Within MACE-MPA-0 (machine-learned potential), Co2 Ge1 Ni2 Si3 (space group Amm2, no. 38) (remark: doubtful: it relaxed to a cell whose proportions differ from the given one's by over 8%) is found to have an enthalpy of mixing ΔH_mix from the Amm2 end members Ni4GeSi3 and Co4GeSi3 of -14.49 meV/atom. Within MACE-MPA-0 (machine-learned potential), Co3 Ge1 Ni1 Si3 (space group Amm2, no. 38) (remark: doubtful: the cell and its end members may not have kept one structure) is found to have an enthalpy of mixing ΔH_mix from the Amm2 end members Ni4GeSi3 and Co4GeSi3 of -11.85 meV/atom.